When the ligand transfer F* + Hhfac → hfac* + HF, which hands hfac to a top Hf atom (originally bonded to 6 F) on HfF4(-111) (1.78 nm² cell) is calculated with r²SCAN+rVV10, the O-Hf distance at the transition state (a bond that the reaction forms) is 2.10 Å, the H-F distance at the transition state (a bond that the reaction forms) is 1.12 Å, the H-O distance at the transition state (a bond that the reaction breaks) is 1.22 Å, the F-Hf distance at the transition state (a bond that the reaction breaks) is 2.19 Å and the lower bound on the transition state's imaginary frequency is 238 cm-1. We ran ωB97X-D3(BJ) on the gas-phase reaction CoCp2 + Si(NH2)4 → Co(NHSi(NH2)3)Cp + CpH (second reactant: a molecular model of an amino group; surface modeled: silicon nitride) (remark: the new group bends back onto the metal, which a surface may not allow; a ground state's spin is unsure) and found that its Co-N distance (new bond in the first product) is 1.91 Å, its Co-N Mayer bond order (new bond in the first product) is 0.73 and its Hirshfeld charge on the Co in the first product is 0.31 e. When the gas-phase dissociative ionization e⁻ + COCl2 → ClCO + Cl⁺ + 2 e⁻ is calculated with PBE0-D3(BJ)//ωB97X-D3(BJ) (remark: not checked against measurements), the thermochemical threshold energy at 0 K is 16.29 eV. When the reaction Ru(tmm)(CO)3(g) + SiH4(g) → RuSi(s) + 2 C2H4(g) + 3 CO(g) + H2(g) (tmm: trimethylenemethane) is calculated with rev-vdW-DF2 (remark: this method missed its lab check, putting depositions too far uphill), the electronic reaction energy is 1.30 eV, the reaction free energy with each gas at 1 bar (200 °C) is -1.60 eV, the reaction free energy with each gas at 1 bar (300 °C) is -2.18 eV and the reaction free energy with each gas at 1 bar (400 °C) is -2.74 eV.